amorphous In-Ga mixed oxide with a molar In-to-Ga ratio of 1:2, O atom (bonded to 1 In and 2 Ga at 1.83 to 2.44 Å), quenched structure 2, no defects / LAK on r2SCAN geometries (remark: such values missed their lab check; a learned potential made the glass) / ¹⁷O C_Q: 4.36 MHz
initially clean Al(100) after adsorption of 12.6 H atoms per nm², lateral cell area of 1.27 nm² / r2SCAN+rVV10 / mean net atomic charge (Bader) of added H with 2 Al neighbors: -0.85 e / average H–Al bond length of added H bonded to 2 Al: 1.748 Å